Calculated properties

Q: What does B3LYP-D4/C-PCM give for the third intermediate in the aqueous cleavage of the Si-O bond of Si(OH)3-OSiH3 (a cluster model of SiO2) by water (helped by H3PO4) (3 further explicit waters, etchant at 1 mol/L, associative path; at this point: adduct)?
A: The Si-O distance (bond to the leaving group) is 1.972 Å.

Q: What does B3LYP-D4/C-PCM give for the third intermediate in the aqueous cleavage of the Si-O bond of Si(NHSiH3)2(OH)-OSiH3 (a cluster model of silicon oxynitride) by H3PO4 (3 further explicit waters, etchant at 1 mol/L, associative path; at this point: adduct)?
A: The Si-O distance (bond to the leaving group) is 1.708 Å.

Q: What does ωB97X-D3(BJ) give for the transition state of the gas-phase ligand exchange Si(OCH3)4 + SiH2Cl2 → SiCl(OCH3)3 + SiH2ClOCH3 (singlet path)?
A: The Si-O distance (breaking bond) is 1.96 Å, the Si-O Mayer bond order (breaking bond) is 0.51, the Si-Cl distance (breaking bond) is 2.72 Å, the Si-Cl Mayer bond order (breaking bond) is 0.29, the Si-Cl distance (forming bond) is 2.27 Å and the Si-Cl Mayer bond order (forming bond) is 0.81.

Task: estimate the B3LYP-D4/C-PCM result for the first transition state in the aqueous cleavage of the Si-O bond of Si(OH)3-OPO(OH)2 (a cluster model of phosphosilicate glass) by OH⁻ (3 further explicit waters, etchant at 1 mol/L, associative path; at this point: Si-O forms and H transfer).
Answer: Si-O distance (bond to the leaving group) 1.707 Å, magnitude of the imaginary frequency 632 cm-1, Si-O distance (forming bond) 1.862 Å and angle between the forming bond and the bond to the leaving group 89 degrees

Task: estimate the B3LYP-D4/C-PCM result for transition state 2 of the aqueous-phase SiF₃-OSi(OSiH₃)₃ + H₃PO₄ reaction (Si–O scission, cluster model of SiO₂) (3 further explicit waters, etchant at 1 mol/L, associative path; at this point: H transfer).
Answer: Si-O distance (bond to the leaving group) 1.843 Å and magnitude of the imaginary frequency 494 cm-1

Task: estimate the B3LYP-D4/C-PCM result for the first intermediate in the aqueous cleavage of the Si-O bond of Si(OSiH3)2F-OSiH3 (a cluster model of SiO2) by HF with HCl (3 further explicit waters, etchant at 1 mol/L, its parts already together, associative path; at this point: adduct).
Answer: Si-O distance (bond to the leaving group) 1.653 Å

Q: What does B3LYP-D4/C-PCM give for the TS1 structure for attack of H₃PO₄ on Si(OSiH₃)₂(OH)-OH (a molecular model of SiO₂) leading to Si–O cleavage in water (3 further explicit waters, etchant at 1 mol/L, associative path; at this point: Si-O forms)?
A: The Si-O distance (bond to the leaving group) is 1.673 Å, the magnitude of the imaginary frequency is 106 cm-1, the Si-O distance (forming bond) is 2.254 Å and the angle between the forming bond and the bond to the leaving group is 80 degrees.

Task: estimate the B3LYP-D4/C-PCM result for the first transition state in the aqueous cleavage of the Si-O bond of Si(OH)-O at a corner of the cube Si8O12, whose other corners bear H (a cluster model of SiO2) by H3PO4 (3 further explicit waters, etchant at 1 mol/L, associative path; at this point: Si-O forms).
Answer: Si-O distance (bond to the leaving group) 1.693 Å, magnitude of the imaginary frequency 88 cm-1, Si-O distance (forming bond) 2.123 Å and angle between the forming bond and the bond to the leaving group 175 degrees

Q: What does B3LYP-D4/C-PCM give for the first transition state in the aqueous cleavage of the Si-O bond of Si(CH3)-O at a corner of the cage Si4O6, whose other corners bear H (a cluster model of a low-k organosilicate) by OH⁻ (3 further explicit waters, etchant at 1 mol/L, associative path; at this point: Si-O forms)?
A: The Si-O distance (bond to the leaving group) is 1.696 Å, the magnitude of the imaginary frequency is 110 cm-1, the Si-O distance (forming bond) is 2.862 Å and the angle between the forming bond and the bond to the leaving group is 174 degrees.

Q: What does B3LYP-D4/C-PCM give for the first intermediate in the aqueous cleavage of the Si-O bond of Si(OSiH3)2(OCH3)-OSiH3 (a cluster model of SiO2) by water (helped by H3PO4) (3 further explicit waters, etchant at 1 mol/L, associative path; at this point: adduct)?
A: The Si-O distance (bond to the leaving group) is 1.724 Å.

Q: What does B3LYP-D4/C-PCM give for the fourth transition state in the aqueous cleavage of the Si-O bond of Si(OH)F2-OSiH3 (a cluster model of SiO2) by HF2⁻ (6 further explicit waters, etchant at 1 mol/L, associative path; at this point: Si-O breaks)?
A: The Si-O distance (bond to the leaving group) is 2.535 Å and the magnitude of the imaginary frequency is 63 cm-1.

Task: estimate the B3LYP-D4/C-PCM result for transition state 2 of the aqueous-phase Si(OSiH₃)₂(OH)-OH + H₃PO₄ reaction (Si–O scission, cluster model of SiO₂) (3 further explicit waters, etchant at 1 mol/L, associative path; at this point: H transfer).
Answer: Si-O distance (bond to the leaving group) 1.700 Å and magnitude of the imaginary frequency 321 cm-1

Q: What does ωB97X-D3(BJ) give for the transition state of the gas-phase reaction CH3CH2OH + Si(OH)3(Si(OH)3) → SiH(OH)3 + Si(OH)3(OCH2CH3) (singlet path; second reactant: a molecular model of an oxygen vacancy, which is an Si-Si bond; surface modeled: silica)?
A: The Si-O distance (forming bond) is 1.82 Å and the Si-O Mayer bond order (forming bond) is 0.67.

Q: What does B3LYP-D4/C-PCM give for the first transition state in the aqueous cleavage of the Si-O bond of SiF3-OSi(OH)3 (a cluster model of SiO2) by HF with H3PO4 (3 further explicit waters, etchant at 1 mol/L, its parts already together, associative path; at this point: Si-F forms and H transfer)?
A: The Si-O distance (bond to the leaving group) is 1.588 Å, the magnitude of the imaginary frequency is 67 cm-1, the Si-F distance (forming bond) is 2.359 Å and the angle between the forming bond and the bond to the leaving group is 81 degrees.

Task: estimate the B3LYP-D4/C-PCM result for the fourth transition state in the aqueous cleavage of the Si-O bond of Si(OSiH3)2(OH)-OSiH3 (a cluster model of SiO2) by NH2O⁻ (3 further explicit waters, etchant at 1 mol/L, associative path; at this point: Si-O breaks).
Answer: Si-O distance (bond to the leaving group) 2.423 Å and magnitude of the imaginary frequency 156 cm-1

Task: estimate the B3LYP-D4/C-PCM result for the second transition state in the aqueous cleavage of the Si-O bond of Si(CH3)(OH)2-OSiH3 (a cluster model of a low-k organosilicate) by HF2⁻ (3 further explicit waters, etchant at 1 mol/L, associative path; at this point: Si-O breaks and H transfer).
Answer: Si-O distance (bond to the leaving group) 1.952 Å and magnitude of the imaginary frequency 168 cm-1

Q: What does B3LYP-D4/C-PCM give for the intermediate in the aqueous cleavage of the Si-O bond of Si(OH)3-OSiH3 (a cluster model of SiO2) by F⁻ with NH4⁺ (3 further explicit waters, etchant at 1 mol/L, its parts already together, associative path; at this point: adduct)?
A: The Si-O distance (bond to the leaving group) is 1.743 Å, the Si-F distance (new bond) is 1.754 Å and the angle between the new bond and the bond to the leaving group is 179 degrees.

Q: What does B3LYP-D4/C-PCM give for the intermediate in the aqueous cleavage of the Si-O bond of Si(OH)3-OSO2OH (a cluster model of SiO2 in sulfuric acid) by OH⁻ (3 further explicit waters, etchant at 1 mol/L, associative path; at this point: adduct)?
A: The Si-O distance (bond to the leaving group) is 1.821 Å.

Task: estimate the B3LYP-D4/C-PCM result for the first transition state in the aqueous cleavage of the Si-O bond of Si(OH)2F-OSiH3 (a cluster model of SiO2) by OH⁻ with N(CH3)4⁺ (3 further explicit waters, etchant at 1 mol/L, its parts already together, associative path; at this point: Si-O forms and 2 H transfers).
Answer: Si-O distance (bond to the leaving group) 1.653 Å, magnitude of the imaginary frequency 172 cm-1, Si-O distance (forming bond) 2.115 Å and angle between the forming bond and the bond to the leaving group 85 degrees

Q: What does B3LYP-D4/C-PCM give for the second transition state in the aqueous cleavage of the Si-O bond of Si(OH)2F-OSi(OH)3 (a cluster model of SiO2) by water (helped by H2SO4) (3 further explicit waters, etchant at 1 mol/L, its parts already together, associative path; at this point: H transfer)?
A: The Si-O distance (bond to the leaving group) is 1.749 Å and the magnitude of the imaginary frequency is 375 cm-1.

Q: What does B3LYP-D4/C-PCM give for the second intermediate in the aqueous cleavage of the Si-O bond of Si(OSi(OH)3)2F-OSi(OH)3 (a cluster model of SiO2) by HF2⁻ (3 further explicit waters, etchant at 1 mol/L, associative path; at this point: adduct)?
A: The Si-O distance (bond to the leaving group) is 1.968 Å.

Q: What does B3LYP-D4/C-PCM give for the fifth transition state in the aqueous cleavage of the Si-O bond of Si(NHSiH3)2(OH)-OSiH3 (a cluster model of silicon oxynitride) by HF with H3O⁺ (3 further explicit waters, etchant at 1 mol/L, its parts already together, associative path; at this point: Si-O breaks)?
A: The Si-O distance (bond to the leaving group) is 2.815 Å and the magnitude of the imaginary frequency is 69 cm-1.

Task: estimate the B3LYP-D4/C-PCM result for aqueous SiF3-OSi(OH)2F (before any attack on the bond shown by the dash).
Answer: Si-O distance (bond to the leaving group) 1.580 Å

Q: What does B3LYP-D4/C-PCM give for the third transition state in the aqueous cleavage of the Si-O bond of Si(OH)3-OAl(OH)2(H2O) (a cluster model of a silicate of Al) by H3PO4 (3 further explicit waters, etchant at 1 mol/L, associative path; at this point: Si-O breaks and 2 H transfers)?
A: The Si-O distance (bond to the leaving group) is 2.012 Å and the magnitude of the imaginary frequency is 629 cm-1.